Crystal, Symmetry, Method, Result
PbV2(P2O7)2, P-1, r2SCAN+U, opposite-spin valence band edge below the VBM 1.87 eV; energy of the other spin channel's band edge above the conduction band minimum 0.99 eV
K2Mg2InCl7, #139, r2SCAN+rVV10, valence-band separation Ev1 − Ev2 0.71 eV
Y8P4Se3S, #166, DFT-r2SCAN, number of electrons in occupied 4d states per Y atom 2.0; number of electrons in occupied 3p states per P atom 4.0; centre of gravity of the occupied P 3p states with respect to the Fermi energy -3.40 eV; number of electrons in occupied 4p states per Se atom 4.7; centre of gravity of the occupied Se 4p states with respect to the Fermi energy -4.74 eV; number of electrons in occupied 3p states per S atom 4.8
MgPt2Si2, #12, DFT-r2SCAN, D(EF) with spin-orbit interaction 0.26 per eV per atom; cohesive energy with SOC 4.97 eV atom⁻¹
ScPd2Al, #194, DFT-r2SCAN, "plasma energy ħω_p 4.96 eV; square root of the mean-square Fermi velocity 4.87 ×10⁵ m/s; ρ0λ product 10.8 ×10⁻¹⁶ Ω m²; ωp,min 3.92 eV; Drude plasma energy (maximum over directions) 5.41 eV; resistivity scaling figure of merit ρλ for the best axis 9.32 ×10⁻¹⁶ Ω m²"
Sc5Mg2Ni2Pd, #127, DFT-r2SCAN, DOS at EF 0.64 per eV per atom
CuTeSCl, #14, r2SCAN+rVV10, EFG Vzz (Cu) -2.12 ×10²¹ V/m²; (Vxx − Vyy)/Vzz at the Cu site 0.62; Cu quadrupolar coupling magnitude 11.3 MHz; highest Cu NQR frequency 6.00 MHz; EFG Vzz (Te) -92.7 ×10²¹ V/m²; (Vxx − Vyy)/Vzz at the Te site 0.39
Ca2Ni3ZnAs4, #115, DFT-r2SCAN, reflectance at a wavelength of 450 nm 37 %; reflectance at a wavelength of 550 nm 30 %; reflectance at a wavelength of 633 nm 36 %; reflectance at a wavelength of 650 nm 39 %
Co2Sn3, #194, DFT-r2SCAN, "mean ε2 over 800–2500 nm (interband only, no Drude term) 36"
Co2NiPd6, #12, DFT-r2SCAN, average net Bader charge per Co atom 0.52 e; average net Bader charge per Ni atom 0.28 e; average net Bader charge per Pd atom -0.22 e
LaPdAuSn2, #11, DFT-r2SCAN, interband imaginary permittivity ε″ at 0.5 eV 45; interband imaginary permittivity ε″ at 0.75 eV 33; interband imaginary permittivity ε″ at 1 eV 20; interband imaginary permittivity ε″ at 1.25 eV 15; interband imaginary permittivity ε″ at 1.5 eV 16; interband imaginary permittivity ε″ at 2 eV 17
PH4Br, #129, r2SCAN+rVV10, electron effective mass in the ab plane 0.44 m0; effective mass of electrons along the crystallographic c axis 0.59 m0